[r2SCAN meta-GGA] NaLa12Sn2VO24 (P1, triclinic) (remark: the magnetic order is undecided): net spin moment = 0.1 Bohr magnetons per atom
[r2SCAN meta-GGA] Ir3Zn2Al2 (I4/mmm): net spin moment = 0.0 Bohr magnetons per atom
[HSE06 hybrid DFT] Ba3SnO4 (Pmn2_1, orthorhombic): net spin moment = 0.0 Bohr magnetons per atom
[r²SCAN+rVV10] cubic LiI: net spin moment = 0.0 Bohr magnetons per atom